| Compound | Symmetry | Case | Theory | Remark | Result |
|---|---|---|---|---|---|
| Al6P3As2Sb | Pmm2, No. 25 | - | EV93 | doubtful | hole conductivity effective mass (directional harmonic mean) 0.407 m_0 |
| ZnHgTi2O6 | R3 | - | MACE-MPA-0 (machine-learned potential) | - | Debye temperature from elastic constants 306.7 K |
| SrAgI2Br | C2, No. 5 | - | evGW0@r2SCAN | - | computed minimum vertical band gap 4.832 eV |
| Cd4Zn3S6Se | R3m, No. 160 | - | DFT-r2SCAN | - | average electron effective mass 0.16 m_0 |
| Ag2CdGeTe4 | I-42m, No. 121 | - | MACE-MPA-0 (machine-learned potential) | - | elastic constant C44 15.39 GPa; Poisson's ratio (Voigt–Reuss–Hill average) 0.353; longitudinal sound velocity v_l (polycrystalline) 2.961 km s⁻¹; speed of sound (shear waves, polycrystal) 1.412 km s⁻¹; Debye temperature from elastic constants 146.7 K |
| RuIrO4 | Cmmm, No. 65 | - | DFT-PBEsol | - | formation energy from the elements -1.0 eV atom⁻¹ |
| RuNi2Ge3 | P4/mmm, No. 123 | - | DFT-r2SCAN | - | lattice constant a 3.014 Å; cell parameter along the c axis 8.581 Å; density 9.297 g/cm3; mean nearest-neighbor separation 2.547 Å; mean interatomic distance between germanium and its 14 nearest neighbouring atoms 2.736 Å |
| Cs2Rb2IBr3 | Cm, No. 8 | - | DFT-PBEsol | - | average electron effective mass 0.36 m_0 |
| MgSe2 | R-3m | +3.6% biaxial strain in the (0001) plane, other dimensions held | DFT-PBEsol | - | lowest ω_opt(Γ) (< 0 if imaginary) 77.75 cm⁻¹ |
| Cs6OTe2 | Fm-3m, No. 225 | - | DD-r2SCANH | - | computed minimum vertical band gap 3.294 eV |
| Nb5Zn | P-62m, No. 189 | - | DFT-r2SCAN | - | V/N 18 Å³ per atom |
| L12 TiIr3 | Pm-3m | at 5 GPa | DFT-HSE06 | without LO-TO splitting | highest optical phonon frequency at Γ 215 cm⁻¹ |